Calculated properties

vapor-phase ligand metathesis of BBr₃ with SiCl(CH₃)₃ giving BBr₂Cl and SiBr(CH₃)₃; transition-state theory with Eckart tunneling on PW6B95-D3(BJ)//ωB97X-D3(BJ) (remark: not checked against measurements); log10 k_HPL at 100 °C (k in cm³/molecule/s): -29.2; log10 k_HPL at 200 °C (k in cm³/molecule/s): -26.2; log10 k_HPL at 300 °C (k in cm³/molecule/s): -24.3; log10 k_HPL at 400 °C (k in cm³/molecule/s): -22.9
gas-phase reaction In(CH₃)I₂ + HI → InI₃ + CH₄; transition-state theory with Eckart tunneling on PW6B95-D3(BJ)//ωB97X-D3(BJ) (remark: the same calculation in ωB97M-V missed its lab check on rates); log10 k_HPL at 100 °C (k in cm³/molecule/s): -20.4; log10 k_HPL at 200 °C (k in cm³/molecule/s): -19.1; log10 k_HPL at 300 °C (k in cm³/molecule/s): -18.1; log10 k_HPL at 400 °C (k in cm³/molecule/s): -17.4
gas-phase protolysis MnCp2 + CH3C(O)OH → Mn(CH3C(O)O)Cp + CpH; transition-state theory with Eckart tunneling on ωB97M-V//ωB97X-D3(BJ) (remark: this method missed its lab check on rates; a ground state's spin is unsure); log10 k_HPL at 100 °C (k in cm³/molecule/s): -14.7; log10 k_HPL at 200 °C (k in cm³/molecule/s): -14.7; log10 k_HPL at 300 °C (k in cm³/molecule/s): -14.6; log10 k_HPL at 400 °C (k in cm³/molecule/s): -14.6
the gas-phase protolysis WCl2F3 + HF → WClF4 + HCl; transition-state theory with Eckart tunneling on r2SCAN-D4//ωB97X-D3(BJ) (remark: the same calculation in ωB97M-V missed its lab check on rates; overstated, as the saddle lies below the reactants; strong spin-orbit coupling is left out); log10 k_HPL at 100 °C (k in cm³/molecule/s): -9.7; log10 k_HPL at 200 °C (k in cm³/molecule/s): -10.4; log10 k_HPL at 300 °C (k in cm³/molecule/s): -10.9; log10 k_HPL at 400 °C (k in cm³/molecule/s): -11.2
gas-phase reaction HfCp2Cl2 + Si(NH2)4 → Hf(NH2)Cp2Cl + SiCl(NH2)3, second reactant: a molecular model of an amino group; surface modeled: silicon nitride; transition-state theory with Eckart tunneling on PW6B95-D3(BJ)//ωB97X-D3(BJ) (remark: not checked against measurements; part of the path wasn't followed, so the barrier may be higher); log10 k_HPL at 100 °C (k in cm³/molecule/s): -27.1; log10 k_HPL at 200 °C (k in cm³/molecule/s): -24.7; log10 k_HPL at 300 °C (k in cm³/molecule/s): -23.1; log10 k_HPL at 400 °C (k in cm³/molecule/s): -21.9
gas-phase abstraction Cu(hfac)(vtms) + OH → Cu(Si(CH2)(CH3)2(CHCH2))(hfac) + H2O, hfac: hexafluoroacetylacetonate, vtms: vinyltrimethylsilane, SiC5H12; transition-state theory with Eckart tunneling on r2SCAN-D4//ωB97X-D3(BJ) (remark: not checked against measurements; overstated, as the saddle lies below the reactants); log10 k_HPL at 100 °C (k in cm³/molecule/s): -9.3; log10 k_HPL at 200 °C (k in cm³/molecule/s): -9.7; log10 k_HPL at 300 °C (k in cm³/molecule/s): -10.3; log10 k_HPL at 400 °C (k in cm³/molecule/s): -10.8
gas-phase protolysis MoHCp(CO)3 + CH3OH → MoH(CH3O)(CO)3 + CpH; transition-state theory with Eckart tunneling on r2SCAN-D4//ωB97X-D3(BJ) (ωB97X-V for some structures) (remark: the same calculation in ωB97M-V missed its lab check on rates); log10 k_HPL at 100 °C (k in cm³/molecule/s): -30.7; log10 k_HPL at 200 °C (k in cm³/molecule/s): -27.2; log10 k_HPL at 300 °C (k in cm³/molecule/s): -24.9; log10 k_HPL at 400 °C (k in cm³/molecule/s): -23.3
gas-phase reaction SiH(CH₃)₃ + CH₃SH → Si(CH₃)₃(SCH₃) + H₂; transition-state theory with Eckart tunneling on PBE0-D3(BJ)//ωB97X-D3(BJ) (remark: the same calculation in ωB97M-V missed its lab check on rates); log10 k_HPL at 100 °C (k in cm³/molecule/s): -37.3; log10 k_HPL at 200 °C (k in cm³/molecule/s): -32.5; log10 k_HPL at 300 °C (k in cm³/molecule/s): -29.3; log10 k_HPL at 400 °C (k in cm³/molecule/s): -27.0